compound  space group  system  method  result
Ag8Cu  -  film, in (100) orientation,, about 9 Å thick ({731} on the underlying cubic axes), with Zn for the outermost Ag  DFT-PBEsol  mean distance to the nearest neighbour 2.653 Å; height between the outermost atoms 7.984 Å; distance from a replaced site to the nearest atom of the rest of the film 2.496 Å
NaFe2Sb2 (100)  I4/mmm  5.2 Å film  DFT-PBEsol  mean distance to the nearest neighbour 2.602 Å; distance between the film's outermost nuclei 3.298 Å; shortest distance between two atoms 2.315 Å
SrCo2Ga5 (100)  Immm  4.0 Å film  DFT-r2SCAN  mean distance to the nearest neighbour 2.424 Å; distance between the film's outermost nuclei 2.680 Å; shortest distance between two atoms 2.308 Å
TaRh3  P63/mmc  (0001) surface, 11.0 Å film  DFT-r2SCAN  mean distance to the nearest neighbour 2.638 Å; distance between the film's outermost nuclei 8.764 Å; shortest distance between two atoms 2.590 Å
Ga5P3As2 (100)  Imm2  3.9 Å film  DFT-HSE06  mean distance to the nearest neighbour 2.317 Å; distance between the film's outermost nuclei 2.594 Å; shortest distance between two atoms 2.286 Å
As  P-3m1  sheet, 4 layers  r2SCAN+D3(BJ)  mean distance to the nearest neighbour 2.475 Å; height between the outermost atoms 15.22 Å; mean spacing of the layers 4.617 Å
YNiCuZn (11-20)  R3m  4.1 Å film  DFT-r2SCAN  mean distance to the nearest neighbour 2.476 Å; distance between the film's outermost nuclei 2.333 Å; shortest distance between two atoms 2.349 Å
TlTaF6 (11-20)  R-3m  11.6 Å film  DFT-PBEsol  mean distance to the nearest neighbour 2.023 Å; distance between the film's outermost nuclei 10.50 Å; shortest distance between two atoms 1.885 Å
cadmium(II) sulfide (010)  Pmmn  12.7 Å film  DFT-HSE06  mean distance to the nearest neighbour 2.518 Å; distance between the film's outermost nuclei 10.65 Å; shortest distance between two atoms 2.468 Å
YCu4Zn2 (101)  I4/mmm  11.6 Å film  DFT-r2SCAN  mean distance to the nearest neighbour 2.485 Å; distance between the film's outermost nuclei 9.956 Å; shortest distance between two atoms 2.368 Å
Cd4S3Te (010)  Cm  8.5 Å film  DFT-HSE06  mean distance to the nearest neighbour 2.526 Å; distance between the film's outermost nuclei 7.603 Å; shortest distance between two atoms 2.444 Å
Sr2LaF8 (001)  Immm  12.1 Å film  DFT-r2SCAN  mean distance to the nearest neighbour 2.429 Å; distance between the film's outermost nuclei 9.972 Å; shortest distance between two atoms 2.352 Å
Ru2Si (001)  C2/m  10.8 Å film  DFT-r2SCAN  mean distance to the nearest neighbour 2.373 Å; distance between the film's outermost nuclei 8.991 Å; shortest distance between two atoms 2.291 Å
CsCNSe (010)  Pnma  12.7 Å film  DFT-r2SCAN  mean distance to the nearest neighbour 1.834 Å; distance between the film's outermost nuclei 9.793 Å; shortest distance between two atoms 1.181 Å
W2ReS6  Cm  free-standing 2D crystal, 2 layers  r2SCAN+D3(BJ)  mean distance to the nearest neighbour 2.391 Å; height between the outermost atoms 9.249 Å; mean spacing of the layers 6.141 Å
Ta3Mo (100)  Pmma  9.2 Å film  DFT-r2SCAN  mean distance to the nearest neighbour 2.743 Å; distance between the film's outermost nuclei 6.908 Å; shortest distance between two atoms 2.709 Å